Formula; Case; Method; Remark; Result
the gas-phase insertion SiCl4 + SiHCl → SiHCl2SiCl3; -; transition-state theory with Eckart tunneling on ωB97M-V//ωB97X-D3(BJ); "this method missed its lab check on rates; may be far slower at low pressure"; "log10 of the reaction probability per collision (100 °C, high-pressure limit) -7.6; log10 of the reaction probability per collision (200 °C, high-pressure limit) -7.0; log10 of the reaction probability per collision (300 °C, high-pressure limit) -6.6; log10 of the reaction probability per collision (400 °C, high-pressure limit) -6.3"
zinc blende ZnSe; substitutional Nb on the Zn site; DD-RSH-CAM; -; "zero phonon line (electron capture at charge +2) 2.48 eV; relaxation energy (electron capture at charge +2) 0.33 eV; mean phonon energy (electron capture at charge +2) 26 meV; lower bound on the Huang Rhys factor (electron capture at charge +2) 12.8; classical barrier to nonradiative capture (electron capture at charge +2) 3.50 eV; emission peak if radiative (electron capture at charge +2) 2.15 eV"
one Ni adatom at the A step of Re(0001), the step with a square microfacet; -; transition-state theory on RPBE with r²SCAN+rVV10's prefactor; the same calculation in r2SCAN+rVV10 missed its lab check on barriers; "rate per path of descending the step by a hop (25 °C) 2600 s⁻¹; rate per path of descending the step by a hop (100 °C) 180000 s⁻¹; rate per path of descending the step by a hop (250 °C) 2.3e+07 s⁻¹; rate per path of descending the step by a hop (400 °C) 3.3e+08 s⁻¹"
Hf0.5Zr0.5O2 on Si(001) with an interfacial SiO2 layer; "Hf atom (bonded to 5 O at 1.93 to 2.17 Å; 2.2 Å from the defect's centre; 0.8 Å into the amorphous SiO2 from the SiO2/Hf0.5Zr0.5O2 interface nearest the channel's lower face) at an O vacancy (charge 0; 0.8 Å into the amorphous SiO2 from the SiO2/Hf0.5Zr0.5O2 interface nearest the channel's lower face) in a stack"; r²SCAN ΔSCF on HSE06 geometries; "atoms' shifts narrowly missed their lab check; one small model of the interface; atoms move off their sites; a final state kept from drawing electrons into an empty level; the frozen core made Hf's shifts 21% too large in test molecules; includes this model's interface dipole"; core-level Hf 4f binding-energy shift (relative to the mean line inside the amorphous Hf0.5Zr0.5O2 without the defect) 0.21 eV
one W adatom at the A step of Zn(0001), the step with a square microfacet; -; PBEsol; "the same calculation in r2SCAN+rVV10 missed its lab check on barriers; the adatom is metastable, as it's lower once it enters or rearranges the surface; the adatom is partly embedded, or the surface buckles under it; probably depends on the cell's size"; hopping barrier along the step's foot 1.220 eV
gaseous AlMe(OSiMe3); name: methyl(trimethylsiloxo)aluminium; binary-encounter-Bethe (BEB) theory on G0W0 levels//ωB97X-D3(BJ); not checked against measurements; electron energy at the peak of the ionization cross section 68 eV
an O vacancy near the interface of SiO2 on the polar faces of 4H-SiC (model 3); 4.4 Å into the amorphous SiO2 from interface 2, the C face, (000-1), of 4H-SiC against SiO2, at a site bonded to 2 Si, Fermi level at the VBM of 4H-SiC, against O2 molecules; HSE06; "one site in one model; not checked against measurements"; "formation energy (charge +2) 6.14 eV; formation energy (charge +1) 6.72 eV; formation energy (charge 0) 5.24 eV"
uncovered amorphous InGaZnO4 surface; etch step CHF3(g) → CHF2 (on 1 O) + F (on 1 Ga), with the surface's O-Ga parted (CHF3 breaking its C-F bond), 1.16 nm² slab cell; transition-state theory on HSE06-D3(BJ)//r²SCAN+rVV10; "not checked against measurements; a lower path may exist; one patch of a glass that a learned potential made"; "log10 of the rate of crossing the barrier in s⁻¹ (from the gas at 1 Torr, per free site, 25 °C) -24.6; log10 of the rate of crossing the barrier in s⁻¹ (from the gas at 1 Torr, per free site, 250 °C) -13.0; log10 of the rate of crossing the barrier in s⁻¹ (from the gas at 1 Torr, per free site, 600 °C) -6.6; log10 of the rate constant of crossing the barrier in s⁻¹ (from the adsorbed state, 25 °C) -23.4; log10 of the rate constant of crossing the barrier in s⁻¹ (from the adsorbed state, 250 °C) -7.8; log10 of the rate constant of crossing the barrier in s⁻¹ (from the adsorbed state, 600 °C) 0.6"